First-principles data

Within DFT (r2SCAN), Bi2Sn2O7 (space group P212121) is found to have a shear modulus of 61 GPa and a Young's modulus of 155 GPa.
LiBiMgO₄ (space group No. 91) was studied in hybrid DFT (HSE06), where its calculated least direct gap equals 2.86 eV.
Within DFT (r2SCAN), SrB₂O₂S₂ (space group No. 15) is found to have a volume of 19 Å³/atom.
TlGe₂₃Si₁₁O₆₈(AsO₄) (space group No. 1) was studied in DFT (r2SCAN), where its energy of formation equals -2.1 eV/atom.
Pt₄Cu₂ZnAl (space group No. 65) was studied in DFT (r2SCAN), where its bulk modulus equals 212 GPa.
Within r2SCAN+rVV10, K₂ZnZrSe₄ (space group No. 12) is found to have a density of 4.38 g/cm³ and a cohesive energy of 3.92 eV/atom.
Within r2SCAN+rVV10, with faces that a learned potential relaxed and DFT didn't, In₉Se₈ (space group No. 187) is found to have a formation energy of a 5 nm particle, from slabs that a learned potential relaxed and DFT didn't of -0.464 eV per atom.
Ga₂TeSe (space group No. 160) was studied in DFT (r2SCAN), where its bulk modulus equals 20 GPa.
K2CuVSe4 (space group Fddd) was studied in r2SCAN+rVV10, where its energy of formation equals -1.0 eV/atom.
La₃Ga₂CrO₉ (space group No. 5) (ion: O, by: vacancy, directions: 3) was studied in r2SCAN+U (on a learned potential's structures, which DFT didn't relax again where its forces were small, with any size correction from that potential's own relaxations) (remark: here with no correction for the supercell's size), where its migration barrier for O by vacancies in all three directions equals 0.45 eV.
anti-CdI2-type Ti2O (space group P-3m1) was studied in DFT (LDA), where its calculated band gap equals 0.0 eV.
Within DFT (r2SCAN), Nd2MgGe2 (space group P4/mbm) is found to have a volume of 24 Å³/atom.
Within DFT (r2SCAN), Ca₃MnN₃ (space group No. 12) is found to have a net moment of 0.0 μB/atom.
Pd₃Sb (space group No. 221) was studied in DFT (r2SCAN), where its mean surface energy of the equilibrium shape equals 1.00 J/m², its share of the equilibrium shape on its main form of face equals 54 %, its flatness of the equilibrium shape equals 1, its elongation of the equilibrium shape equals 1, its sphericity of the equilibrium shape equals 0.95 and its formation energy of a 5 nm particle equals -0.220 eV per atom.
B₂Te₃O₁₂ (space group No. 166) was studied in hybrid DFT (HSE06), where its energy of formation equals -1.2 eV/atom.
Within DFT (r2SCAN), Ti2HgN (space group P-3m1) is found to have a calculated band gap of 0.0 eV.
Within DFT (r2SCAN), PaNF (space group R-3m) is found to have an energy of formation of -2.9 eV/atom.
Within DFT (r2SCAN), a (101̄0) slab of W₂AlC (space group No. 194) is found to have a work function of 4.3 eV.
Within DFT (r2SCAN), a (210) slab of TiNiSi-type MnNiSi is found to have a surface energy of 1.8 J/m2.
Within DFT (r2SCAN), Sn3Ta5O15 (space group Pc) is found to have a net moment of 0.0 μB/atom.
Within r2SCAN+rVV10, the (101) surface of LiZn3InS5 (space group I-4) (remark: may be polar) is found to have a surface energy of 0.8 J/m2.
A (131) slab of Ti₃Mo₂Tc₂ (space group No. 63) was studied in DFT (r2SCAN), where its work function equals 4.2 eV.
Mn₃FeOs₄ (space group No. 229) was studied in DFT (r2SCAN), where its volume equals 13 Å³/atom.
Within DFT (r2SCAN), In₄Sb₂S₉ (space group No. 165) is found to have an energy of formation of -0.5 eV/atom.